## Ti3Rh2In3 in P-62m
DFT-r2SCAN results
ratio of absorption cross-section to particle volume for a small sphere suspended in water at wavelengths of 400 to 700 nm: 13 μm²/μm³
ratio of absorption cross-section to particle volume for a small sphere suspended in water at wavelengths of 700 to 1350 nm: 3.9 μm²/μm³

## W2Ru5GaB2 in P4/mbm
DFT-r2SCAN results
ratio of absorption cross-section to particle volume for a small sphere suspended in water at wavelengths of 400 to 700 nm: 8.6 μm²/μm³
ratio of absorption cross-section to particle volume for a small sphere suspended in water at wavelengths of 700 to 1350 nm: 2.6 μm²/μm³

## LaAu5Si2 in Immm
DFT-r2SCAN results
ratio of absorption cross-section to particle volume for a small sphere suspended in water at wavelengths of 400 to 700 nm: 18 μm²/μm³
ratio of absorption cross-section to particle volume for a small sphere suspended in water at wavelengths of 700 to 1350 nm: 6.5 μm²/μm³

## SrCa in P4/mmm
DFT-r2SCAN results
ratio of absorption cross-section to particle volume for a small sphere suspended in water at wavelengths of 400 to 700 nm: 84 μm²/μm³
ratio of absorption cross-section to particle volume for a small sphere suspended in water at wavelengths of 700 to 1350 nm: 6.4 μm²/μm³